Simulation summary

K2UTcO6 (P4/mmm, tetragonal) was studied in r2SCAN, where its maximum local moment m_max equals 1.45 μ_B, its magnetization equals 0.01 T, its magnitude of the spin polarisation P at the Fermi energy equals 73 % and its FM stabilisation energy against the most favourable competing order equals -234 meV per magnetic atom.

Within r2SCAN, LaNpIr3In (P-3m1) is found to have a net spin moment of 0.00 Bohr magnetons per atom.

Within r2SCAN, EuIr3P (I4mm, tetragonal) is found to have a maximum local moment m_max of 6.50 μ_B, a magnetization of 0.82 T, a magnitude of the spin polarisation P at the Fermi energy of 41 % and a FM stabilisation energy against the most favourable competing order of 30 meV per magnetic atom.

MnHgSn (P4/nmm, tetragonal) was studied in r2SCAN, where its computed energy band gap equals 0.00 eV.

ReRu4B5 (Amm2, orthorhombic) was studied in r2SCAN, where its ΔEf equals -0.32 eV atom⁻¹.

stannite-type Cu2MgSnS4 was studied in DD-r2SCANH with spin-orbit coupling, where its computed energy band gap equals 1.48 eV. As measured, Cu2MgSnS4 (I-42m) has a band gap of 1.6 eV.

Rb2LiLuF6 (Fm-3m) was studied in PBE, where its ΔEf equals -3.31 eV atom⁻¹.

CaPdF6 (Fm-3m) was studied in r2SCAN, where its mass per unit volume equals 3.04 g/cm^3, its energy relative to competing phases equals 27 meV/atom and its cohesive energy Ec equals 3.93 eV atom⁻¹. In the lab, CaPdF6 (LiSbF6 type, R-3) shows a density of 3.81 g/cm³ (X-ray).

Within r2SCAN, CdS2O7 (P21/c) is found to have a high-frequency dielectric constant ε∞ (r2SCAN) of 2.51.

Ba2PdO2F2 (I4/mmm, tetragonal) was studied in r2SCAN, where its computed energy band gap equals 0.00 eV.

Within PBEsol, NiHfS2 (P3m1, trigonal) is found to have an average volume per atom of 16.3 Å^3/atom.

LiCu3BrCl3 (R3m, rhombohedral) was studied in r2SCAN+rVV10, where its average volume per atom equals 19.9 Å^3/atom.